Simulation summary

r²SCAN molecular dynamics predicts that the recoil ejection of GeF from the surface of initially bare Ge(100), with buckled dimers (p(2×2)), then modified (added F: 4.7 per nm²) (kick along the outward normal to the group GeF as a whole, which has 3 Ge-Ge bonds to the surface and whose Ge lies 1.64 Å below the highest atom, 1.28 nm² cell at 0 K, one trajectory after a recoil of 6.046 eV) has a perpendicular kinetic energy E_⊥ of GeF at 15.45 fs of 5.25 eV, a perpendicular kinetic energy E_⊥ of GeF at 32.18 fs of 3.64 eV, a perpendicular kinetic energy E_⊥ of GeF at 51.3 fs of 2.54 eV, a perpendicular kinetic energy E_⊥ of GeF at 74.18 fs of 2.01 eV, a perpendicular kinetic energy E_⊥ of GeF at 100.33 fs of 1.54 eV and a perpendicular kinetic energy E_⊥ of GeF at 129.75 fs of 1.09 eV.